DFT results

Formula & Space group & Method & Energy of formation [eV per atom] \\
\hline
AgErSe2 & P2_12_12_1 & DFT-r2SCAN & -1.42 \\